PtNi2Pb (I-4m2) (on the lattice of PtNi2Ga) was studied in MACE-MPA-0 (machine-learned potential), where its minimum optical phonon frequency ω_min at the Γ point (imaginary modes negative) equals 166.9 cm⁻¹.